Calculated properties

the CsCl-type RuAl Σ3 (112)[1-10] symmetric tilt boundary with Sn replacing Ru (1.15 solute atoms per nm²) was studied in RPBE (remark: not checked against measurements), where its segregation energy from the same sort of site in bulk RuAl (negative if bound) at the most stable site equals -0.52 eV.